Computed values

monoclinic Ba$_{8}$IrRh$_{2}$ (C2/m, monoclinic) was studied in r2SCAN+rVV10, where its resistivity times mean free path along worst axis equals 66.2 ×10⁻¹⁶ Ω m² and its spin polarisation of current equals 9 %.
Ti2Ge (Pnma) was studied in r2SCAN meta-GGA, where its resistivity times mean free path along worst axis equals 60.3 ×10⁻¹⁶ Ω m².
hexagonal Ru$_{3}$W (P$\bar{6}$m2, hexagonal) was studied in r2SCAN meta-GGA, where its resistivity times mean free path along worst axis equals 6.46 ×10⁻¹⁶ Ω m².
Au5ZnBi (P4/mmm) was studied in r2SCAN meta-GGA, where its resistivity times mean free path along worst axis equals 17.3 ×10⁻¹⁶ Ω m².